VMoN₂ in P6̄m2, neutral N self-interstitial, supercell of 32 atoms by DFT (PBEsol) => displacement d_max of the most displaced host atom 0.605 angstrom
Mg₅In (101̄0) in P6̄2m, 4.8 Å thick layer by DFT (PBEsol) => mean NN distance 3.103 angstrom, z_max − z_min of the slab's atomic positions 3.195 angstrom, shortest interatomic contact 3.076 angstrom
Ti₂SiTe₆ (010) in C2/m, 3.6 Å thick layer by DFT (PBE) => specific surface energy 0.17 J/m²
Pb2Sn4Se3Te3 in P2/m, In substituting for Sn (site 2 of 2), 1 in 8 by DFT (PBEsol) => substitution energy 0.15 eV
Ga6P5As in Cm, Zn substituting for Ga (site 5 of 6), 1 in 18 by DFT (PBE) => computed largest E_g near the Fermi energy 0.593 eV, computed energy separation between the highest filled and lowest empty states 0.000 eV
HfZrGe₂S₂ in P4mm, substitutional Br on the S site (next to 4 Hf and 1 Zr), 1 of 8 replaced by DFT (PBE) => DOS within ~0.4 eV of E_F 0.253 states/eV per atom
Li₂TaNbO₆ in R3, neutral vacant Nb site, supercell of 40 atoms by DFT (PBEsol) => mean outward relaxation of the nearest neighbours around the defect 0.278 angstrom, displacement d_max of the most displaced host atom 0.667 angstrom
Ca2MgCdF8 in Pmm2 by PBE+D3(BJ) => cell volume per atom 12.7 A^3/atom